[r2SCAN with HSE06 band edges] GaAl₃P₄ (P4̄3m), Ptᵢ, ordered alloy, under the most favorable growth conditions for the defect, Δμ_Pt = -1.29 eV relative to the elemental phase (remark: a lower state may be missing; not checked against measurements): formation energy with Fermi level at valence band top (charge +2) = 2.08 eV, formation energy with Fermi level at valence band top (charge +1) = 2.20 eV, formation energy with Fermi level at valence band top (charge 0) = 2.78 eV, formation energy with Fermi level in mid gap = 2.78 eV
[r2SCAN+rVV10] amorphous SiOₓ with x = 1.75 (modelled as Si40O70), one triplet O2 molecule, at one cell's lowest site, centred 3.11 Å from the nearest atom of the undisturbed glass, closest contact O to O 3.08 Å (remark: not checked against measurements; the glass is a bond-switching model; the search can miss sites where the gas takes an electron or reacts): solution energy (from the free gas, negative if bound) = -0.30 eV, zero-point correction to the solution energy = 0.02 eV
[r2SCAN on r2SCAN+rVV10 geometries] hydroxylated m-HfO₂(1̄11) with terminal and bridging OH coverages of 2.3 and 2.3 nm⁻², surface Hf atom (bonded to 6 O, and to O of the adsorbate; 1.8 Å below the adsorbate-free surface's top heavy atom) beside intact adsorbed tBuOH, adsorbed at an areal density of 0.76/nm²: Bader charge of Hf (ground state) = 2.68 e, Bader charge of Hf (with the core hole, counting its charge) = 2.81 e
[RPBE//rev-vdW-DF2] dissociation of adsorbed SiCl₂N(CH₃)₂ to adsorbed SiClN(CH₃)₂ and Cl on Sc/Si-terminated ScSi(010) (unit cell with c < a < b) (remark: the saddle has no imaginary mode on a rigid slab): activation barrier from the adsorbed reactant = 0.01 eV
[hybrid DFT (HSE06)] cubic Y₂O₃ (Ia3̄), nearest-neighbor Ge_Y–Zr_Y pair, most stable geometry for each charge state (remark: not checked against measurements): relaxation volume (charge -2, Fermi level at the valence band top) = 5.7 Å³, relaxation volume (charge -2, Fermi level at the conduction band bottom) = -3.6 Å³, slope of the formation energy with tensile biaxial strain in the (001) plane (charge -2, Fermi level at the valence band top, minimum over orientations) = -113 meV/%, slope of the formation energy with tensile biaxial strain in the (001) plane (charge -2, Fermi level at the valence band top, maximum over orientations) = -10 meV/%, slope of the formation energy with tensile strain under uniaxial stress along [110] (charge -2, Fermi level at the valence band top, minimum over orientations) = -54 meV/%, slope of the formation energy with tensile strain under uniaxial stress along [110] (charge -2, Fermi level at the valence band top, maximum over orientations) = 46 meV/%
[optB88-vdW on rev-vdW-DF2 geometries] bare RuAl(110), ordered monolayer of the thiol C8H18S (R-SH → RS* + ½ H2, R = octyl), 3.99 molecules per nm², 1 per cell (remark: not checked against measurements; r2SCAN+rVV10's magnetism here may be an artefact; noisy by about 0.05 eV): work function of the uncoated surface = 4.92 eV
[G0W0@ωB97X-D3(BJ)//ωB97X-D3(BJ)] gaseous SiOBr, name: bromooxosilicon (remark: not checked against measurements): binding energy of occupied level 1 (counted from the highest, with levels of like energy grouped) = 10.1 eV, binding energy of occupied level 2 (counted from the highest, with levels of like energy grouped) = 11.4 eV, binding energy of occupied level 3 (counted from the highest, with levels of like energy grouped) = 11.7 eV, binding energy of occupied level 4 (counted from the highest, with levels of like energy grouped) = 11.8 eV, binding energy of occupied level 5 (counted from the highest, with levels of like energy grouped) = 12.6 eV, binding energy of occupied level 6 (counted from the highest, with levels of like energy grouped) = 12.9 eV
[r2SCAN molecular dynamics] amorphous SiO₂ with surface densities of 2.1 OSi(CH3)3 per nm² and 2.1 OH per nm², recoil ejection of Si(CH3)3 from the surface, single trajectory, recoil energy 11.59 eV, whole Si(CH₃)₃ group kicked along the outward surface normal, 1 Si–O bond to the surface, group's Si atom 2.09 Å below the topmost atom, 1.45 nm² cell, 0 K (remark: a learned potential made the glass): force pulling the Si(CH3)3 back (at 104.8 fs) = 0.92 eV/Å, force pulling the Si(CH3)3 back (at 133.3 fs) = 0.21 eV/Å
[r2SCAN with HSE06 band edges] orthorhombic perovskite PbZrO₃ (Pbam), Coᵢ, growth conditions chosen to minimise the dopant's formation energy, Co chemical potential 0 eV referenced to the element (remark: a lower state may be missing; an unsure finite-size correction; not checked against measurements): formation energy with Fermi level at valence band top (charge +5) = -5.15 eV
[r2SCAN-D4//ωB97X-D3(BJ)] the gas-phase ion-pair formation e⁻ + Hf(NMe2)3(OAc) → Hf(NMe2)2(OAc)⁺ + NMe2⁻ + e⁻ (remark: not checked against measurements): thermochemical threshold energy at 0 K = 8.42 eV
[hybrid DFT (HSE06)] m-ZrO₂, nearest-neighbor Ga_Zr–Ta_Zr pair, charge -1, spin 1/2, about C1 symmetry, nucleus: Ta with 7 O at 2.02 to 2.22 Å, part of the defect and with the most spin (remark: transition-metal guests' couplings missed their lab check; the orbital term is left out, and may be large; the isotropic part lacks core polarization; in a test radical the isotropic part was over 25% off the all-electron value): axial ¹⁸¹Ta hyperfine coupling b (A∥ = a + 2b) = 72.6 MHz
[r2SCAN + transition-state theory with a kT/h prefactor] O vacancy close to the Si(001)/HfSiO₄ interface, 0.4 Å into the amorphous HfSiO4 from interface 1, the upper (001) face of Si against HfSiO4, total charge 0, reaction: the O vacancy + H2 → 2 H on its cations (remark: one path at one site in one model; not checked against measurements): log10 of the zero-point-corrected forward rate per second (at 125 °C) = 4.0, log10 of the zero-point-corrected forward rate per second (at 400 °C) = 7.9, log10 of the zero-point-corrected reverse rate per second (at 125 °C) = 1.1, log10 of the zero-point-corrected reverse rate per second (at 400 °C) = 6.2
[r2SCAN ΔSCF on r2SCAN+rVV10 geometries] adsorbate-free Rh (111) facet, C atom (in C2H4; bonded to 2 H and C, and to Rh of the surface; one of 2 alike) of the adsorbed product of the step Et* → CH2=CH2* + H* (earlier: Et is adsorbed alone), adsorbed at an areal density of 1.01/nm² (remark: the product may have lower forms): core-level C 1s binding energy (from the Fermi level, calibrated to one measured line) = 283.75 eV
[ωB97M-V//ωB97X-D3(BJ)] protonolysis reaction WCl₅(g) + CH₃CH₂OH(g) → W(CH₃CH₂O)Cl₄(g) + HCl(g) (remark: this method missed its lab check on activation energies; strong spin-orbit coupling is left out): activation enthalpy at 298 K (from separated reactants, doublet path) = -17.7 kJ/mol
[ωB97M-V/SMD//B3LYP-D4] the aqueous cleavage of the Hf-O bond of Hf(OH)3-OHf(OH)3 (a cluster model of HfO2) by H3PO4, 2 further explicit waters, etchant at 1 mol/L, a path on which the metal first binds the new group (remark: this method missed its lab check; the change with temperature is unreliable; the metal has fewer neighbors than in many solids, so may react far more easily than its film; the metal may hold too few waters; ωB97M-V's barriers on metals are below measured ones; forms with a further bridge, which can be much lower, were left out): Gibbs energy barrier at 80 °C (largest rise from the reactants or any minimum reached first) = 52.2 kJ/mol, log10 of the Eyring rate per bond in s⁻¹ (80 °C, 1 mol/L of etchant) = 5.1, Gibbs energy barrier at 160 °C (largest rise from the reactants or any minimum reached first) = 52.6 kJ/mol, log10 of the Eyring rate per bond in s⁻¹ (160 °C, 1 mol/L of etchant) = 6.6
[RPBE on r2SCAN geometries] NbB₂ (P6/mmm), vacancy-assisted Ca migration, on the Nb sublattice, in a pair with one Nb vacancy (remark: not checked against measurements; activation energies built on it missed their lab check): migration barrier (within the (001) plane) = 6.03 eV, upper bound on the migration barrier (in all three dimensions) = 8.85 eV, top of the highest hop in which the guest moves (above the lowest guest-vacancy pair) = 4.38 eV